Simulation summary

samarium nickel germanide SmNi₂Ge₂ [#139] by DFT-r2SCAN -> shortest Ni–Ge bond length 2.35 Å, shortest Sm–Ge bond length 3.16 Å